DFT results

A neutral sulfur monovacancy (VS) (next to 1 Hg and 3 Zn) in CdHg₂Zn₃S₆ in P3m1, no. 156 (48 atoms per supercell, pure elements as reference) was studied in r2SCAN, where its ΔEf equals 2.26 eV. A neutral oxygen monovacancy (VO) (site 3 of 4) in LiYbW₂O₈ in P2/c, no. 13 (48 atoms per supercell, pure elements as reference) was studied in PBEsol (remark: doubtful), where its ΔEf equals 1.74 eV. Within PET-MAD-S 1.6 (machine-learned potential), a neutral tungsten monovacancy (VW) (site 2 of 2) in TiW₂NbO₈ in Pmmm, no. 47 (36 atoms per supercell, pure elements as reference) is found to have a ΔEf of -0.68 eV. Within PET-OMat-S (machine-learned potential), a neutral niobium monovacancy (VNb) (site 1 of 2) in Nb₆O in C2/m, no. 12 (supercell size: 28 atoms, chemical potential limit: Nb-rich) is found to have a ΔEf of 2.32 eV. Within PBEsol, a neutral molybdenum monovacancy (VMo) (site 1 of 3) in Mo₇Ag in P4/mmm, no. 123 (supercell size: 32 atoms, chemical potential limit: Mo-rich) is found to have a ΔEf of 1.93 eV. Within r2SCAN, a neutral Zn-on-In antisite in Au2Zn2In in I4/mmm (25-atom cell, from the pure elements) is found to have a ΔEf of 0.45 eV. A neutral Hf interstitial in Tl2PbHfSe4 in C2/c (32-atom cell, from the pure elements) was studied in HSE06 (remark: doubtful: it includes the strain energy of another functional's geometry), where its ΔEf equals 2.42 eV. Within MACE-MPA-0 (machine-learned potential), neutral tin on the copper site (SnCu) in CuAlSnSe₄ in Imma, no. 74 (28 atoms per supercell, pure elements as reference) is found to have a ΔEf of 1.00 eV. Within HSE06, neutral arsenic on the indium site (AsIn) in ordered In₀.₂₅Ga₀.₇₅As in Pmm2, no. 25 (32 atoms per supercell, pure elements as reference) (remark: doubtful: it includes the strain energy of another functional's geometry) is found to have a ΔEf of 2.12 eV. Within rev-vdW-DF2, neutral zinc on the magnesium site (ZnMg) in Ca₅MgZn₂ in Fmmm, no. 69 (32 atoms per supercell, pure elements as reference) (remark: doubtful: it includes the strain energy of another functional's geometry) is found to have a ΔEf of -0.22 eV. Within PBEsol, a neutral arsenic monovacancy (VAs) in TlAsSe₃ in P2₁, no. 4 (40 atoms per supercell, pure elements as reference) is found to have a ΔEf of 0.82 eV. Within PBEsol, a neutral O vacancy in Ca7In3O2 in Cmmm (24-atom cell, from the pure elements) (remark: doubtful: it relaxed to a cell whose proportions differ from the given one's by over 8%) is found to have a ΔEf of 6.59 eV. Within HSE06, a neutral B interstitial in ScHf2Al9 in P4/mmm (24-atom cell, from the pure elements) (remark: doubtful: it includes the strain energy of another functional's geometry) is found to have a ΔEf of 1.41 eV. Within LDA, neutral palladium on the tellurium site (PdTe) (next to 3 Pd) in ZrPdTe₄ in P3̄m1, no. 164 (24 atoms per supercell, pure elements as reference) (remark: doubtful: it includes the strain energy of another functional's geometry) is found to have a ΔEf of 1.80 eV. A neutral Zr vacancy (site 1 of 2) in Zr4TiZn in Cmmm (36-atom cell, from the pure elements) was studied in PBEsol, where its ΔEf equals 2.16 eV. Neutral tantalum on the gallium site (TaGa) in TaNiGa in F4̄3m, no. 216 (24 atoms per supercell, pure elements as reference) was studied in HSE06 (remark: doubtful: it includes the strain energy of another functional's geometry), where its ΔEf equals 3.90 eV.